{"compound": "MnK₆Te₄", "space_group": "P6₃mc", "system": "point defect V_Te⁰ (7-fold site), 44-atom supercell", "method": "GGA-PBEsol", "net magnetic moment of the simulation cell (spin only) [μB]": 20, "maximum local spin moment [μB]": 4.270}
{"compound": "Sn₃HfSSe₇", "space_group": "P3m1", "system": "point defect V_Se⁰ (site 2 of 7), 36-atom supercell", "method": "HLE17", "remark": "doubtful: the moment doesn't fit the electron count, so bands are partly filled on this k-mesh", "net magnetic moment of the simulation cell (spin only) [μB]": 1.626, "maximum local spin moment [μB]": 0.464}
{"compound": "Ga₂CoMn", "space_group": "P4/mmm", "system": "point defect V_Ga⁰, 32-atom supercell", "method": "BEEF-vdW", "remark": "doubtful", "net magnetic moment of the simulation cell (spin only) [μB]": 19.38}
{"compound": "Al₂MgSe₄", "space_group": "I4̄2m", "system": "point defect As_Se, 1-in-20 replacement", "method": "PBEsol+SOC", "net magnetic moment of the simulation cell (spin only) [μB]": 0.994, "maximum local spin moment [μB]": 0.299, "maximum magnitude of the site-projected orbital moment [μB]": 0.006}
{"compound": "TiSn2S2Se4", "space_group": "P-3m1", "system": "P substituting for Se (next to 3 Ti), 1 in 16", "method": "HSE06+D3(BJ)", "remark": "doubtful", "net magnetic moment of the simulation cell (spin only) [μB]": 0.000, "maximum local spin moment [μB]": 0.000}
{"compound": "BiScBa₂O₆", "space_group": "R3̄", "system": "point defect Cl_O, 1-in-18 replacement", "method": "WC", "net magnetic moment of the simulation cell (spin only) [μB]": 0.917, "maximum local spin moment [μB]": 0.149}
{"compound": "MoNbV₂S₈", "space_group": "Imm2", "system": "point defect Ti_V, 1-in-4 replacement", "method": "HSE06+D3(BJ)", "net magnetic moment of the simulation cell (spin only) [μB]": 3.002, "maximum local spin moment [μB]": 1.091}
{"compound": "AsOF", "space_group": "P2₁", "system": "point defect V_As⁰, 36-atom supercell", "method": "r2SCAN+D3(BJ)", "net magnetic moment of the simulation cell (spin only) [μB]": 1, "maximum local spin moment [μB]": 0.233}
{"compound": "ordered Mg₀.₄Cd₀.₄Zn₀.₂S", "space_group": "Cm", "system": "point defect Ag_Zn, 1-in-5 replacement", "method": "r²SCAN", "net magnetic moment of the simulation cell (spin only) [μB]": 1, "maximum local spin moment [μB]": 0.223}
{"compound": "AlMg₂NaS₄", "space_group": "I4̄2m", "system": "point defect Si_Al, 1-in-8 replacement", "method": "N12", "remark": "doubtful: the moment doesn't fit the electron count, so bands are partly filled on this k-mesh", "net magnetic moment of the simulation cell (spin only) [μB]": 0.751, "maximum local spin moment [μB]": 0.169}
{"compound": "InBi₂ScO₆", "space_group": "R3", "system": "point defect Pb_Bi (site 2 of 2), 1-in-8 replacement", "method": "r2SCAN+rVV10", "net magnetic moment of the simulation cell (spin only) [μB]": 1, "maximum local spin moment [μB]": 0.175}
{"compound": "alpha-PbO2", "space_group": "Pbcn", "system": "Ga substituting for Pb, 1 in 8", "method": "r2SCAN+rVV10", "net magnetic moment of the simulation cell (spin only) [μB]": 1.074, "maximum local spin moment [μB]": 0.480}
{"compound": "InN", "space_group": "F-43m", "system": "Er substituting for In, 1 in 16", "method": "MS-PBEl", "net magnetic moment of the simulation cell (spin only) [μB]": 3.074, "maximum local spin moment [μB]": 2.866}
{"compound": "ordered Ba₀.₈Ca₀.₂F₂", "space_group": "I4/m", "system": "point defect V_Ba⁰, 30-atom supercell", "method": "r2SCAN+D3(BJ)-ATM", "net magnetic moment of the simulation cell (spin only) [μB]": 2, "maximum local spin moment [μB]": 0.506}
{"compound": "BaCrS2", "space_group": "P4/nmm", "system": "Al substituting for Cr, 1 in 8", "method": "r2SCAN+rVV10", "remark": "doubtful: the moment doesn't fit the electron count, so bands are partly filled on this k-mesh", "net magnetic moment of the simulation cell (spin only) [μB]": 3.667, "maximum local spin moment [μB]": 3.495}
{"compound": "Co₆CaSb₄", "space_group": "P6̄m2", "system": "point defect Pb_Sb (9-fold site), 1-in-12 replacement", "method": "r²SCAN", "remark": "doubtful", "net magnetic moment of the simulation cell (spin only) [μB]": 15.61, "maximum local spin moment [μB]": 1.038}
{"compound": "Y₄Al₂O₉ (yttrium aluminium monoclinic)", "space_group": "P2₁/c", "system": "point defect V_Al⁰ (site 2 of 2), 60-atom supercell", "method": "r2SCAN+D3(BJ)", "net magnetic moment of the simulation cell (spin only) [μB]": 3, "maximum local spin moment [μB]": 0.791}
{"compound": "NbTaO₅", "space_group": "Cc", "system": "point defect Re_Ta, 1-in-4 replacement", "method": "GGA-PBEsol", "net magnetic moment of the simulation cell (spin only) [μB]": 2}
{"compound": "Cu₂TeCl₆", "system": "point defect V_Te⁰ in a sheet, 36-atom supercell", "method": "GGA-PBEsol", "net magnetic moment of the simulation cell (spin only) [μB]": 4, "maximum local spin moment [μB]": 0.366}
{"compound": "PtS", "space_group": "P42/m", "system": "Re substituting for Pt (site 2 of 3), 1 in 16", "method": "optB88-vdW", "net magnetic moment of the simulation cell (spin only) [μB]": 1, "maximum local spin moment [μB]": 0.657}
{"compound": "MnCu₂SiSe₄", "space_group": "I4̄2m", "system": "point defect B_Si, 1-in-4 replacement", "method": "r²SCAN", "net magnetic moment of the simulation cell (spin only) [μB]": 19, "maximum local spin moment [μB]": 4.400}
{"compound": "ordered In₀.₅Ga₀.₅P", "space_group": "R3̄m", "system": "point defect V_In⁰, 32-atom supercell", "method": "BEEF-vdW", "remark": "doubtful: the moment doesn't fit the electron count, so bands are partly filled on this k-mesh", "net magnetic moment of the simulation cell (spin only) [μB]": 0.557, "maximum local spin moment [μB]": 0.057}
{"compound": "AlTi₄N₃ MAX phase", "system": "point defect Br_N (site 2 of 2), 4.17% Br substitution", "method": "r²SCAN", "remark": "doubtful: the moment doesn't fit the electron count, so bands are partly filled on this k-mesh", "net magnetic moment of the simulation cell (spin only) [μB]": 1.871, "maximum local spin moment [μB]": 0.085}
{"compound": "SrLi₄As₂", "space_group": "R3̄m", "system": "point defect Si_As, 1-in-14 replacement", "method": "r²SCAN", "remark": "doubtful", "net magnetic moment of the simulation cell (spin only) [μB]": 0.219, "maximum local spin moment [μB]": 0.053}
{"compound": "InNbO4", "space_group": "Pnc2", "system": "Si substituting for In, 1 in 4", "method": "GGA-PBEsol", "net magnetic moment of the simulation cell (spin only) [μB]": 1, "maximum local spin moment [μB]": 0.183}
{"compound": "high-pressure clinoenstatite (MgSiO3)", "space_group": "C2/c", "system": "B substituting for Si, 1 in 8", "method": "LDA", "net magnetic moment of the simulation cell (spin only) [μB]": 1.001, "maximum local spin moment [μB]": 0.541}
{"compound": "Mg₂BaP₂", "space_group": "I4/mmm", "system": "point defect Si_P, 1-in-18 replacement", "method": "r²SCAN", "net magnetic moment of the simulation cell (spin only) [μB]": 1, "maximum local spin moment [μB]": 0.282}
{"compound": "AlGaMgSe₂Te₂", "space_group": "P1", "system": "point defect Br_Se (site 1 of 2), 1-in-10 replacement", "method": "GGA-PBEsol", "net magnetic moment of the simulation cell (spin only) [μB]": 1, "maximum local spin moment [μB]": 0.217}
{"compound": "perovskite zinc metagermanate", "space_group": "Pnma", "system": "point defect B_Ge, 1-in-8 replacement", "method": "PBEsol+SOC", "net magnetic moment of the simulation cell (spin only) [μB]": 1, "maximum local spin moment [μB]": 0.406, "maximum magnitude of the site-projected orbital moment [μB]": 0.001}
{"compound": "Zn₃Cd₂MgS₆", "space_group": "P3m1", "system": "point defect As_S (site 3 of 6), 1-in-24 replacement", "method": "r²SCAN", "remark": "doubtful: the moment doesn't fit the electron count, so bands are partly filled on this k-mesh", "net magnetic moment of the simulation cell (spin only) [μB]": 0.778, "maximum local spin moment [μB]": 0.251}
{"compound": "wolframite-type scandium orthoniobate", "space_group": "P2/c", "system": "point defect Ru_Sc, 1-in-4 replacement", "method": "r²SCAN", "net magnetic moment of the simulation cell (spin only) [μB]": 1, "maximum local spin moment [μB]": 0.707}
{"compound": "ordered Mg₀.₇₅Zn₀.₂₅O", "space_group": "Imm2", "system": "point defect V_Zn⁰, 32-atom supercell", "method": "vdW-DF2", "remark": "doubtful: the moment doesn't fit the electron count, so bands are partly filled on this k-mesh", "net magnetic moment of the simulation cell (spin only) [μB]": 1.853, "maximum local spin moment [μB]": 0.232}